DFT results

## orthorhombic CaScNi2Al4 (space group No. 38)
PET-OMat-S (machine-learned potential) results
shear modulus (Hill average): 46.55 GPa
Young's modulus (Hill average): 117.4 GPa
Poisson's ratio (Hill average): 0.261
longitudinal speed of sound in a polycrystal: 6.179 km/s
transverse speed of sound in a polycrystal: 3.512 km/s
elastic Debye temperature: 451.5 K

## orthorhombic NaPdPS4 (space group No. 69), neutral interstitial Pd, supercell size: 28 atoms, reference: pure elements
DFT-r2SCAN results
defect formation energy: 1.24 eV